Calculations on Cs2CeCuF6 (Fm-3m) with r²SCAN+U yield a calculated minimum direct band gap of 1.59 eV.

With SCAN, we obtain for YPaO$_4$ (Fd$\bar{3}$m, No. 227) an E$_f$ of -3.98 eV per atom.

Calculations on Li2V4O11 (C2/m) with r²SCAN+U+rVV10 yield a calculated minimum direct band gap of 2.67 eV.

Calculations on HfZr$_2$N$_4$ (Cmcm, No. 63) with the study of doping limits (r²SCAN, against HSE06's band edges) yield an n-type doping limit below the conduction band minimum of -1.32 eV, a p-type doping limit above the VBM of 0.50 eV and a larger of the n-type and p-type doping limits of 0.50 eV.

Calculations on HfZr2Ge (P42/n) with DFT (PBEsol) yield a shear modulus of 60 GPa and a modulus of elasticity of 154 GPa.

With DFT (r2SCAN), we obtain for 6H-barium metagermanate (P6$_3$/mmc, No. 194) a calculated minimum direct band gap of 1.48 eV.

With DFT (r2SCAN), we obtain for La$_3$O$_3$(O$_2$)$_2$ (P2$_1$/m, No. 11) (remark: the magnetic order is undecided) a net magnetic moment μ of 0.10 μB/atom.

Calculations on AgScS2 (P3m1) with DFT (r2SCAN) yield an E$_f$ of -1.43 eV per atom.

Calculations on KAlOS (Cmce, No. 64) with DFT (r2SCAN) yield a net magnetic moment μ of 0.00 μB/atom.

With DFT (PBEsol), we obtain for K$_2$Mo$_6$Se$_3$S$_3$ (P$\bar{3}$, No. 147) a net magnetic moment μ of 0.00 μB/atom.

With DFT (r2SCAN), we obtain for ReIrSi$_2$ (P2$_1$, No. 4) an E$_f$ of -0.43 eV per atom.

Calculations on a neutral O vacancy (V$_{\mathrm{O}}$) in PbScIn$_5$Hf(BO$_3$)$_8$ (R3, No. 146) with DFT (r2SCAN) yield a change in net magnetic moment per vacancy of 0.00 μB.

Calculations on Ga$_4$GeSiTe$_4$ (0001) (P3m1, No. 156) with r²SCAN+rVV10 yield a specific surface energy of 0.13 J/m².

Calculations on chalcopyrite lithium indium ditelluride with hybrid DFT (HSE06) yield a calculated band-gap energy of 2.30 eV. Experimentally, it has a band gap of 1.5 eV (tetragonal, direct).

Calculations on BaSrSc$_6$Ti$_2$Os$_6$Sb$_2$ (P4/nmm, No. 129) with DFT (r2SCAN) yield a net magnetic moment μ of 0.00 μB/atom.

Calculations on Ni$_2$TlPb$_2$Bi$_4$ (001) (Pmn2$_1$, No. 31) (slab: large) with DFT (r2SCAN) yield a H adsorption energy (r2SCAN) of 0.46 eV.

Calculations on Ce$_3$O (P4/nmm, No. 129) with DFT (r2SCAN) yield a net magnetic moment μ of 0.00 μB/atom.

Calculations on Sn$_2$GeO$_6$ (Pbcn, No. 60) with DFT (r2SCAN) yield a shear modulus of 104 GPa and a modulus of elasticity of 270 GPa.

Calculations on NaCaSbO$_4$ (Pbcn, No. 60) with DFT (r2SCAN) yield a ρ$_{calc}$ of 4.33 g/cc, a decomposition energy (negative if stable) of 23 meV atom⁻¹ and a cohesion energy of 4.66 eV per atom.

Calculations on KNi$_2$TiO$_3$(AsO$_4$) (R$\bar{3}$, No. 148) with r²SCAN+U yield a net magnetic moment μ of 0.00 μB/atom.

With DFT (r2SCAN), we obtain for MgRh$_2$IrSnGe (212) (Pnma, No. 62) a WF of 4.64 eV.

Calculations on MoZn$_4$In$_8$Sn$_3$Sb$_{15}$Te (Pm, No. 6) with r²SCAN+rVV10 yield a net magnetic moment μ of 0.09 μB/atom.

With r²SCAN+rVV10, we obtain for a neutral Ca vacancy (V$_{\mathrm{Ca}}$) in CaIr$_2$B$_2$ (Fddd, No. 70) a change in net magnetic moment per vacancy of 0.00 μB.

Calculations on VNi$_{12}$CuZn$_2$ (P4/mmm, No. 123) with DFT (r2SCAN) (remark: the magnetic order is undecided) yield a site magnetic moment (max.) of 0.62 μB, a μ$_{0M}$ of 0.30 T, an absolute DOS spin polarization at E$_F$ of 62 % and a ferromagnetic stabilization energy relative to the lowest competing magnetic order of 2 meV per magnetic atom.